First-principles data

Ag3AlF6 (C2/m, no. 12)
functional: HSE06
computed band gap: 3.25 eV

BaCe2O4 (Pnma, no. 62)
functional: HSE06
computed least direct gap: 2.00 eV